First-principles data

Compound & Space group & Case & Method & Remark & Result \\
\hline
beta-Si$_3$N$_4$ & - & Cd$_\text{Si}$, spin state with total moment 1 μB for defect charge +1 and 2 μB for defect charge 0 & HSE & the spin is unsure; a lower electronic state was found; such values missed their lab check & reorganization energy in charge state +1, from the optimized geometry of charge state 0 0.61 eV; reorganization energy in charge state 0, from the optimized geometry of charge state +1 3.91 eV \\
HfSiO4 & I41/amd & vacancy of Hf, net spin 1 μB at charge -3 and 0 μB at charge -4 & DD-r2SCAN & one charge is never the lowest (negative U); such values missed their lab check & reorganization energy in charge state -3, from the optimized geometry of charge state -4 1.32 eV; S (q = -3, from the q = -4 geometry) 31; effective phonon frequency ħΩ for charge state -3 in the -3/-4 configuration coordinate diagram 36 meV; reorganization energy in charge state -4, from the optimized geometry of charge state -3 1.66 eV; S (q = -4, from the q = -3 geometry) 34; effective phonon frequency ħΩ for charge state -4 in the -3/-4 configuration coordinate diagram 44 meV \\
quartz (SiO$_2$) & P3$_2$21 & Pt$_\text{Si}$, M$_{tot}$ = 1 μ_B at q = -1, M$_{tot}$ = 0 μ_B at q = -2, metastable state at q = -2 & HISS & such values missed their lab check & reorganization energy in charge state -1, from the optimized geometry of charge state -2 1.09 eV; S (q = -1, from the q = -2 geometry) 30; effective phonon frequency ħΩ for charge state -1 in the -1/-2 configuration coordinate diagram 28 meV; reorganization energy in charge state -2, from the optimized geometry of charge state -1 1.15 eV; S (q = -2, from the q = -1 geometry) 31; effective phonon frequency ħΩ for charge state -2 in the -1/-2 configuration coordinate diagram 29 meV \\
monoclinic HfO$_2$ & P2$_1$/c & Na$_\text{Hf}$, spin state with total moment 2 μB for defect charge +1 and 1 μB for defect charge 0 & DD-r2SCAN & the same atoms are lower as another defect; such values missed their lab check & reorganization energy in charge state 0, from the optimized geometry of charge state +1 1.61 eV \\
wurtzite GaN & P63mc & interstitial N, net spin 2 μB at charge +1 and 1 μB at charge 0 & r²SCAN & such values missed their lab check & reorganization energy in charge state +1, from the optimized geometry of charge state 0 0.95 eV; S (q = +1, from the q = 0 geometry) 27; effective phonon frequency ħΩ for charge state +1 in the +1/0 configuration coordinate diagram 31 meV; reorganization energy in charge state 0, from the optimized geometry of charge state +1 0.81 eV; S (q = 0, from the q = +1 geometry) 22; effective phonon frequency ħΩ for charge state 0 in the +1/0 configuration coordinate diagram 33 meV \\
alpha-Al$_2$O$_3$ & R-3c & P$_\text{Al}$, spin state with total moment 0 μB for defect charge -2 and 1 μB for defect charge -3 & HISS & one charge is never the lowest (negative U); such values missed their lab check & reorganization energy in charge state -2, from the optimized geometry of charge state -3 2.22 eV; S (q = -2, from the q = -3 geometry) 45; effective phonon frequency ħΩ for charge state -2 in the -2/-3 configuration coordinate diagram 44 meV; reorganization energy in charge state -3, from the optimized geometry of charge state -2 2.63 eV; S (q = -3, from the q = -2 geometry) 52; effective phonon frequency ħΩ for charge state -3 in the -2/-3 configuration coordinate diagram 46 meV \\
4H-SiC & - & As$_\text{Si}$–V$_\text{C}$ pair, hk pair with h on the Si sublattice and k on the C sublattice, net magnetic moment 0 μB when the charge is +3 and 1 μB when it is +2 & r²SCAN & the pair isn't bound at some charges; such values missed their lab check & reorganization energy in charge state +3, from the optimized geometry of charge state +2 0.46 eV; S (q = +3, from the q = +2 geometry) 12; effective phonon frequency ħΩ for charge state +3 in the +3/+2 configuration coordinate diagram 32 meV; reorganization energy in charge state +2, from the optimized geometry of charge state +3 0.48 eV; S (q = +2, from the q = +3 geometry) 12; effective phonon frequency ħΩ for charge state +2 in the +3/+2 configuration coordinate diagram 33 meV \\
InGaZnO$_4$ & P2/m & H$_\text{i}$–O$_\text{i}$ pair, ordered cation arrangement, net magnetization 0 μB (q = +1), 1 μB (q = 0), local-minimum rather than ground-state structure for q = +1 & HSE & a lower electronic state was found; one charge is never the lowest (negative U); such values missed their lab check & reorganization energy in charge state +1, from the optimized geometry of charge state 0 3.08 eV \\
monoclinic ZrO$_2$ & P2$_1$/c & V$_\text{O}$, O site type: 4 × Zr at mean 2.21 Å, spin polarization 0 μB at q = 0 and 1 μB at q = -1 & r²SCAN & from an extrapolated curve; such values missed their lab check & reorganization energy in charge state -1, from the optimized geometry of charge state 0 0.55 eV; S (q = -1, from the q = 0 geometry) 12 \\
zinc-blende InP & F-43m & Ir$_\text{In}$, spin state with total moment 1 μB for defect charge +1 and 2 μB for defect charge 0 & DD-r2SCAN & the spin is unsure; such values missed their lab check & reorganization energy in charge state +1, from the optimized geometry of charge state 0 0.17 eV; S (q = +1, from the q = 0 geometry) 11; effective phonon frequency ħΩ for charge state +1 in the +1/0 configuration coordinate diagram 14 meV; reorganization energy in charge state 0, from the optimized geometry of charge state +1 0.17 eV; S (q = 0, from the q = +1 geometry) 11; effective phonon frequency ħΩ for charge state 0 in the +1/0 configuration coordinate diagram 14 meV \\
Si2N2O & Cmc21 & vacancy of Si, net spin 1 μB at charge -1 and 0 μB at charge -2, in a metastable form at charge -1 & HSE & one charge is never the lowest (negative U); such values missed their lab check & reorganization energy in charge state -1, from the optimized geometry of charge state -2 0.90 eV; S (q = -1, from the q = -2 geometry) 13; effective phonon frequency ħΩ for charge state -1 in the -1/-2 configuration coordinate diagram 57 meV; reorganization energy in charge state -2, from the optimized geometry of charge state -1 1.16 eV; S (q = -2, from the q = -1 geometry) 17; effective phonon frequency ħΩ for charge state -2 in the -1/-2 configuration coordinate diagram 61 meV \\
cubic GaAs & - & As$_\text{Ga}$, spin state with total moment 0 μB for defect charge +2 and 1 μB for defect charge +1 & HSE & such values missed their lab check & reorganization energy in charge state +2, from the optimized geometry of charge state +1 0.16 eV; S (q = +2, from the q = +1 geometry) 7.5; effective phonon frequency ħΩ for charge state +2 in the +2/+1 configuration coordinate diagram 20 meV; reorganization energy in charge state +1, from the optimized geometry of charge state +2 0.16 eV; S (q = +1, from the q = +2 geometry) 7.9; effective phonon frequency ħΩ for charge state +1 in the +2/+1 configuration coordinate diagram 20 meV \\